When rutile-type RuO₂ (at T = 300 K) is calculated with r2SCAN meta-GGA, the frequency at which the normalised accumulated lattice thermal conductivity reaches 50% is 102 cm⁻¹ and the frequency at which the normalised accumulated lattice thermal conductivity reaches 90% is 244 cm⁻¹. We ran r2SCAN+rVV10 on rhombohedral Sc₂Se₃ (R-3m) (at T = 300 K) and found that its frequency at which the normalised accumulated lattice thermal conductivity reaches 50% is 59 cm⁻¹ and its frequency at which the normalised accumulated lattice thermal conductivity reaches 90% is 109 cm⁻¹. We ran r2SCAN meta-GGA on CaSiTeO6 (P312) (at 600 K) and found that its frequency at which the normalised accumulated lattice thermal conductivity reaches 50% is 101 cm⁻¹ and its frequency at which the normalised accumulated lattice thermal conductivity reaches 90% is 224 cm⁻¹. When monoclinic Sr₆Te₅Se (C2/m) (at T = 600 K) is calculated with r2SCAN+rVV10, the frequency at which the normalised accumulated lattice thermal conductivity reaches 50% is 47 cm⁻¹ and the frequency at which the normalised accumulated lattice thermal conductivity reaches 90% is 88 cm⁻¹. We ran r2SCAN+rVV10 on CuHg2AlTe4 (Pmn21) (at 300 K) and found that its frequency at which the normalised accumulated lattice thermal conductivity reaches 50% is 20 cm⁻¹ and its frequency at which the normalised accumulated lattice thermal conductivity reaches 90% is 72 cm⁻¹. We ran r2SCAN meta-GGA on tetragonal Sr₂AgCuO₄ (P4/mmm) (at T = 300 K) and found that its frequency at which the normalised accumulated lattice thermal conductivity reaches 50% is 89 cm⁻¹ and its frequency at which the normalised accumulated lattice thermal conductivity reaches 90% is 239 cm⁻¹. When orthorhombic ZnB₄O₇ (Cmcm) (at T = 300 K) is calculated with r2SCAN meta-GGA, the frequency at which the normalised accumulated lattice thermal conductivity reaches 50% is 103 cm⁻¹ and the frequency at which the normalised accumulated lattice thermal conductivity reaches 90% is 322 cm⁻¹. When monoclinic SrCo₄O₈ (C2/m) (at T = 300 K) is calculated with r2SCAN+U, the frequency at which the normalised accumulated lattice thermal conductivity reaches 50% is 162 cm⁻¹ and the frequency at which the normalised accumulated lattice thermal conductivity reaches 90% is 343 cm⁻¹.